crystal	space group	case	theory	result
Li3VO4	P63mc	-	the Bethe-Salpeter equation (on r2SCAN's bands)	BSE binding energy of the lowest singlet exciton 2.865 eV; splitting between the lowest singlet and the lowest bright exciton 308 meV; first bright exciton's total oscillator strength 0.58 per nm³; f_osc (first bright exciton, optimal polarization) 0.9 per nm³; exciton singlet–triplet splitting 381.8 meV
MoSBr	F-43m	gap: HSE06	the Bethe-Salpeter equation (on r2SCAN's bands)	BSE binding energy of the lowest singlet exciton 0.300 eV; exciton singlet–triplet splitting 85.4 meV
NaCaYF6	P3	-	the Bethe-Salpeter equation (on r2SCAN's bands)	BSE binding energy of the lowest singlet exciton 1.649 eV; splitting between the lowest singlet and the lowest bright exciton 0.000 meV; energy difference ΔE between the first non-dark singlet state and the lowest singlet state 0.000 meV; first bright exciton's total oscillator strength 0.13 per nm³; f_osc (first bright exciton, optimal polarization) 0.4 per nm³; exciton singlet–triplet splitting 117.0 meV
olivine-type LiLuSiO4	-	-	the Bethe-Salpeter equation (on r2SCAN's bands)	BSE binding energy of the lowest singlet exciton 1.195 eV; energy difference ΔE between the first non-dark singlet state and the lowest singlet state 0.000 meV
SrSiF6	Fm-3m	gap: HSE06	the Bethe-Salpeter equation (on r2SCAN's bands)	BSE binding energy of the lowest singlet exciton 2.104 eV; splitting between the lowest singlet and the lowest bright exciton 826 meV; first bright exciton's total oscillator strength 7.75 per nm³; f_osc (first bright exciton, optimal polarization) 7.8 per nm³; exciton singlet–triplet splitting 201.7 meV
BaPb2F6	Immm	-	the Bethe-Salpeter equation (on r2SCAN's bands)	BSE binding energy of the lowest singlet exciton 1.239 eV; splitting between the lowest singlet and the lowest bright exciton 102 meV; first bright exciton's total oscillator strength 4.75 per nm³; f_osc (first bright exciton, optimal polarization) 14.3 per nm³; exciton singlet–triplet splitting 523.7 meV
K2NiCl6	Fm-3m	gap: HSE06	the Bethe-Salpeter equation (on r2SCAN's bands)	BSE binding energy of the lowest singlet exciton 0.597 eV; energy difference ΔE between the first non-dark singlet state and the lowest singlet state 535 meV; exciton singlet–triplet splitting 294.4 meV
Cs2SiF6	Fm-3m	gap: HSE06	the Bethe-Salpeter equation (on r2SCAN's bands)	BSE binding energy of the lowest singlet exciton 1.672 eV; splitting between the lowest singlet and the lowest bright exciton 439 meV; first bright exciton's total oscillator strength 8.96 per nm³; f_osc (first bright exciton, optimal polarization) 9.0 per nm³
Cs2TlYI6	Fm-3m	-	the Bethe-Salpeter equation (on r2SCAN's bands)	BSE binding energy of the lowest singlet exciton 0.654 eV; splitting between the lowest singlet and the lowest bright exciton 161 meV; energy difference ΔE between the first non-dark singlet state and the lowest singlet state 161 meV; first bright exciton's total oscillator strength 0.36 per nm³; f_osc (first bright exciton, optimal polarization) 0.4 per nm³; exciton singlet–triplet splitting 131.0 meV
LiPF6	R-3	-	the Bethe-Salpeter equation (on r2SCAN's bands)	BSE binding energy of the lowest singlet exciton 3.240 eV; splitting between the lowest singlet and the lowest bright exciton 874 meV; first bright exciton's total oscillator strength 0.17 per nm³; f_osc (first bright exciton, optimal polarization) 0.3 per nm³; exciton singlet–triplet splitting 517.9 meV
Be2(CO3)F2	Pba2	-	the Bethe-Salpeter equation (on r2SCAN's bands)	BSE binding energy of the lowest singlet exciton 4.463 eV; splitting between the lowest singlet and the lowest bright exciton 2070 meV; first bright exciton's total oscillator strength 4.52 per nm³; f_osc (first bright exciton, optimal polarization) 13.6 per nm³; exciton singlet–triplet splitting 450.3 meV
Ba2InNbO6	Fm-3m	-	the Bethe-Salpeter equation (on r2SCAN's bands)	BSE binding energy of the lowest singlet exciton 1.058 eV; splitting between the lowest singlet and the lowest bright exciton 493 meV; energy difference ΔE between the first non-dark singlet state and the lowest singlet state 493 meV; first bright exciton's total oscillator strength 2.83 per nm³; f_osc (first bright exciton, optimal polarization) 2.8 per nm³; exciton singlet–triplet splitting 264.1 meV